Computed values

compound & space group & case & theory & Tr(κ$_{ph}$)/3 at T = 300 K from the phonon Boltzmann equation at the r2SCAN level, with one atomic species assigned a different mass [W m-1 K-1] & largest eigenvalue of κ$_{lat}$ (r2SCAN, phonon BTE, T = 300 K, one element's mass altered) [W m-1 K-1] & lattice thermal conductivity along the least conductive direction at 300 K (BTE, r2SCAN, one element's atomic mass modified) [W m-1 K-1] & ratio of maximum to minimum directional lattice thermal conductivity at 300 K from the Boltzmann transport equation with r2SCAN and an altered atomic mass for one element & κ$_{lat}$ (avg., isotopically pure, 300 K, r2SCAN-BTE, mass of one element modified) [W m-1 K-1] & mean fractional linewidth ⟨Γ/ω⟩ at T = 300 K from the phonon BTE (r2SCAN, one element assigned a different mass) [%] \\
\hline
Ag2AlBSe4 & I-4 & temperature: 300, mass of: B, mass: 114.8 & Boltzmann equation in r2SCAN+rVV10, with B's mass set to 114.8 & 0.69 & 0.76 & 0.53 & 1.45 & 0.69 & 4.90 \\